Computed values

Crystal & Symmetry & System & Theory & Remark & Result & expt. \\
\hline
GePN3 & #4 & - & r2SCAN+rVV10 & - & density 4.09 g/cm³; energy above competing phases 19 meV/atom; cohesive energy 4.73 eV/atom & - \\
Ti2Rh5Al & #55 & - & PBEsol & - & magnetic moment 0.00 μB/atom & - \\
La2Zr2N3 & #12 & neutral missing N atom, nitrogen chemical potential at its upper limit & r2SCAN & - & formation energy 4.21 eV & - \\
AgCuAl2O4 & P-6m2 & (10-10) surface & r2SCAN & - & surface energy 1.09 J/m2 & - \\
TmCu4Ge2 & #136 & - & r2SCAN & 4f moments left out & magnetic moment 0.00 μB/atom & - \\
MgGaF5 & #15 & - & r2SCAN & - & density 3.80 g/cm³; energy above competing phases 66 meV/atom; cohesive energy 4.51 eV/atom & - \\
Sr15MgGe16O48 & #107 & treated as non-magnetic & r2SCANh & - & volume 10.8 Å³/atom & - \\
Zn5Al2S8 & #119 & interstitial Cl & the study of a defect in DD-RSH-CAM (with r2SCAN's lattice and size correction) & - & defect's donor level by DD-RSH-CAM, below the conduction-band bottom 1.98 eV; defect's acceptor level by DD-RSH-CAM, above the valence-band top 2.26 eV; defect's deepest level by DD-RSH-CAM, from the nearer band edge 1.98 eV & - \\
KNdO2 & #166 & interstitial Cu & r2SCAN & 4f moments left out & change of the cell's net moment with one Cu atom added 1 μB & - \\
FeGa4 & Im-3m & (110) surface & r2SCAN & on (110), next to Ga & barrier to splitting adsorbed H2O in r2SCAN 0.63 eV; barrier to splitting gaseous H2O in r2SCAN 0.31 eV; transition-state energy for splitting H2O in r2SCAN 0.312 eV & - \\
ScSeS & P-1 & - & G0W0 from r2SCAN & - & theoretical band gap by G0W0 1.95 eV & - \\
Ba3Ga5 & #194 & - & r2SCAN & - & shear modulus 20 GPa; Young's modulus 50 GPa & - \\
LAMOX (La2Mo2O9) & #1 & (100) surface & r2SCAN & - & surface energy 0.60 J/m2 & - \\
Ag2CdZn3Ga2S8 & #1 & - & r2SCANh & - & volume 21.2 Å³/atom & - \\
HfNiSi & Pnma & (210) surface, no spin & r2SCAN & - & work function 4.36 eV & - \\
ruthenium sesquisilicide (Ru2Si3) & #60 & interstitial S & r2SCAN & - & volume that one added S atom takes up 13.3 Å³; change of the cell's net moment with one S atom added 0.84 μB & - \\
RbPtSn2 & #63 & neutral missing Sn atom, tin chemical potential at its upper limit & r2SCAN+rVV10 & - & formation energy 1.28 eV & - \\
CrP2O7 & #4 & - & HSE06 & - & theoretical band gap 2.15 eV & - \\
Zr3GeO8 & #121 & - & r2SCAN & - & electronic permittivity 4.78; lowest optical vibration at Γ 134 cm⁻¹; highest vibration at Γ, with the longitudinal shift 798 cm⁻¹ & - \\
MgAl2SiN4 & #121 & - & HSE06 & - & theoretical band gap 4.49 eV & - \\
CuC3N7H2 & P21/c & - & r2SCAN+rVV10 & - & elongation of the equilibrium shape 1.06; flatness of the equilibrium shape 1.86; share of the equilibrium shape on its main form of face 43 %; mean surface energy of the equilibrium shape 0.38 J/m²; formation energy of a 5 nm particle 0.172 eV per atom; sphericity of the equilibrium shape 0.84 & - \\
copper molybdate-III & - & - & r2SCAN+U & - & formation energy -1.56 eV/atom & formation enthalpy -226.6 kcal/mol \\
Y3Al4 & #71 & - & r2SCAN & - & energy of the cheapest swap of two unlike atoms 2.46 eV & - \\
SrLa5Te8 & I-4 & - & r2SCAN+rVV10 & - & elongation of the equilibrium shape 1; flatness of the equilibrium shape 1.01; mean surface energy of the equilibrium shape 0.66 J/m²; formation energy of a 5 nm particle -1.733 eV per atom; sphericity of the equilibrium shape 0.97; share of the equilibrium shape on {001} 4.5 % & - \\